Simulation summary

1. Cl-terminated Si(100)-(2×1), one Cl per dimer atom, etch step (*O)2(*SiCl)SiCl + Cl(g) → (*O)(*SiCl)SiCl2 + *O• (Cl• breaking the Si-O back bond, from the Si side; O inserted in two of its back bonds), 1.18 nm² slab cell: rev-vdW-DF2//r2SCAN+rVV10 (remark: not checked against measurements; without the halogen atom's spin-orbit coupling) energy of adsorption before the reaction step (negative if bound) -0.44 eV
2. α-Al2O3 in R-3c, Ca on Al's site next to N on O's site, charge +1, spin 1/2, about C1 symmetry, nucleus: O with 4 Al at 1.82 to 2.02 Å, 2.71 Å from the atom with the most spin: r2SCAN on HSE06 geometries (remark: this charge is never the stable one) quadrupolar coupling constant χ of oxygen-17 2.62 MHz, atomic spin population (Voronoi partitioning) 0.024 electrons
3. amorphous Ga-Zn-O with Ga:Zn = 5:1, O atom (bonded to 2 Ga and 1 Zn; 3.31 Å from the defect) at an O vacancy (charge 0; the missing O was bonded to 3 Ga; nearest metals Ga at 1.6 Å, Ga at 1.7 Å, Ga at 2.1 Å, Zn at 2.8 Å and Ga at 3.0 Å): HSE06 on r2SCAN geometries (remark: such values missed their lab check; a learned potential made the glass) ¹⁷O quadrupolar coupling constant C_Q 4.87 MHz
4. a-Al2O3 on a-InGaZn4O7, O atom (bonded to 3 Al at 1.73 to 2.01 Å; 1.4 Å from the defect's centre; 2.3 Å into the amorphous Al2O3 from the interface) at an O vacancy with added 2 H (charge +2; 1.4 Å into the amorphous Al2O3 from the interface) in a stack: HSE06 ΔSCF (remark: atoms' shifts narrowly missed their lab check; one small model of the interface; includes a wider rearrangement of the stack) O 1s XPS peak shift toward higher binding energy from the average position inside the amorphous Al2O3 before the defect is introduced 0.62 eV
5. amorphous Ga-Zn-O with Ga:Zn = 1:2, Zn atom (bonded to 4 O; 2.44 Å from the defect) at an O vacancy (charge +2; the missing O was bonded to 1 Ga and 3 Zn; nearest metals Zn at 2.3 Å, Zn at 2.4 Å, Zn at 2.7 Å, Ga at 3.0 Å and Ga at 3.5 Å): DFT (r2SCAN) (remark: not checked against measurements; a learned potential made the glass; without the cell's charged background, about 0.2 eV higher per unit of positive charge; with the core hole its sign may differ) Zn 1s binding energy shift in the initial-state approximation, relative to the Zn mean in the pristine film 0.05 eV, initial-state ΔBE(Zn 1s) vs. the same atom without the defect -0.37 eV
6. monoclinic HfO2 in P21/c, Nb on Hf's site next to Si on Hf's site, net spin 0 μB at charge +1 and 1 μB at charge 0: DD-r2SCAN mass-weighted structural difference ΔQ = (Σ m_i ΔR_i²)^½ between charge states +1 and 0 1.44 amu^½ Å, largest atom displacement on changing charge state, +1/0 0.12 Å
7. reaction 3 HfI4(g) + 4 NH3(g) → Hf3N4(s) + 12 HI(g): r2SCAN+rVV10//rev-vdW-DF2 (remark: this method missed its lab check, putting depositions too far uphill) electronic reaction energy ΔE_r 6.74 eV, Gibbs free energy change at 200 °C for gaseous reactants and products each at 1 bar 2.68 eV, Gibbs free energy change at 300 °C for gaseous reactants and products each at 1 bar 2.15 eV, Gibbs free energy change at 400 °C for gaseous reactants and products each at 1 bar 1.61 eV
8. α-cristobalite SiO2(101) surface with 4.9 single silanol groups per nm², C atom (in C6H13O3V; bonded to 3 H and C; C-C 1.49 Å; one of 2 alike) of the adsorbed product of the step O-VO(OiPr)2* + H → O-VO(OiPr)(OCMe2)* + H2 (earlier: VO(OiPr)3 binds at O-H and loses OiPr as iPrOH), at a coverage of 0.61/nm²: r2SCAN on r2SCAN+rVV10 geometries (remark: the product may have lower forms) ground-state partial charge on C from Bader analysis -0.03 e, max–min spread in initial-state C 1s chemical shifts among like atoms 0.16 eV